DFT results

compound & space group & method & remark & result \\
\hline
Y2NiFeO6 & P21/c & r²SCAN+U & the magnetic order is undecided & maximum local magnetic moment 3.72 μ_B; saturation magnetization 0.64 T; magnitude of the spin polarization at the Fermi level 100 %; energy change from FM to the most stable non-FM ordering 3 meV per magnetic atom \\
Mn$_{2}$NiGa & Pmma, orthorhombic & r²SCAN+rVV10 & - & maximum local magnetic moment 3.61 μ_B; saturation magnetization 0.00 T; magnitude of the spin polarization at the Fermi level 0.0 %; energy change from FM to the most stable non-FM ordering -141 meV per magnetic atom \\
U$_{2}$PtC$_{2}$ & I4/mmm, tetragonal & r²SCAN+rVV10 & - & maximum local magnetic moment 1.28 μ_B; saturation magnetization 0.47 T; magnitude of the spin polarization at the Fermi level 30 %; energy change from FM to the most stable non-FM ordering 33 meV per magnetic atom \\
MnPdTe & P4/nmm & r²SCAN+rVV10 & - & maximum local magnetic moment 4.28 μ_B; saturation magnetization 0.00 T; magnitude of the spin polarization at the Fermi level 0.0 %; energy change from FM to the most stable non-FM ordering -71 meV per magnetic atom \\
CdMn$_{2}$O$_{3}$ & Cc, monoclinic & r²SCAN+U & - & maximum local magnetic moment 4.02 μ_B; saturation magnetization 0.00 T; energy change from FM to the most stable non-FM ordering -73 meV per magnetic atom \\
LiFe$_{6}$PdN$_{2}$ & Cm, monoclinic & r2SCAN meta-GGA & - & maximum local magnetic moment 3.07 μ_B; saturation magnetization 1.77 T; magnitude of the spin polarization at the Fermi level 69 %; energy change from FM to the most stable non-FM ordering 29.6 meV per magnetic atom \\
CsTiBr3 & P63/mmc & r²SCAN+U+rVV10 & the magnetic order is undecided & maximum local magnetic moment 1.66 μ_B; saturation magnetization 0.00 T; energy change from FM to the most stable non-FM ordering 0.0 meV per magnetic atom \\
KCuMnO$_{4}$ & P2$_{1}$/m, monoclinic & r²SCAN+U & the magnetic order is undecided & maximum local magnetic moment 2.61 μ_B; saturation magnetization 0.13 T; energy change from FM to the most stable non-FM ordering -30 meV per magnetic atom \\